Calculated properties

Crystal  Symmetry  Method  V/N [A^3/atom]
rock-salt LuBi  Fm-3m  DFT-r2SCAN  29.8
ZrSb  Fm-3m  DFT-PBE  25.0
Lu2CuTiO6  Pmc21  r²SCAN+U  12.1
Li6TbCd  P4/nmm  DFT-r2SCAN  22.1